Calculated properties

* CrMoV2 (Fm-3m), Mn on the Mo site, 1 in 8: r2SCAN ΔE_sub -0.1 eV
* Cu2ZnSnS4 (I-42m), Hg substituting for Cu, 1 in 8: SCAN (remark: doubtful: it includes the strain energy of another functional's geometry) ΔE_sub 1.5 eV
* W4Ti4C5 (R3m), B on the C site (site 2 of 3), 1 in 10: r2SCAN ΔE_sub 0.4 eV
* Ga3Cu2Ca (P6/mmm), Au on the Cu site, 1 in 12: vdW-DF2 (remark: doubtful: it includes the strain energy of another functional's geometry) ΔE_sub -0.2 eV
* Al6Co5Ir (C2/m), Ni on the Co site (site 1 of 3), 1 in 15: MACE-MPA-0 (machine-learned potential) ΔE_sub 0.0 eV
* CaRu2Ga3 (Cmcm), Co substituting for Ru, 1 in 8: PBEsol ΔE_sub 0.0 eV
* Zr6NO (P-31c), B on the O site, 1 in 4: r2SCAN+D3(BJ)-ATM ΔE_sub 5.6 eV
* In5AgTe8 (P-42m), Se on the Te site (next to 1 Ag and 2 In), 1 in 16: HSE06 ΔE_sub -0.2 eV